[r²SCAN ΔSCF] baddeleyite (zirconia), Cl_O defect, charge -1, on the O site with 3 Zr at 2.05 to 2.16 Å, atom: Cl with 4 Zr at 2.44 to 3.18 Å and 9 O at 2.64 to 3.10 Å, part of the defect (remark: such values missed their lab check, which had only other elements): initial-state part of the Cl 2p shift (relative to Cl on O's site at charge +1) = -0.39 eV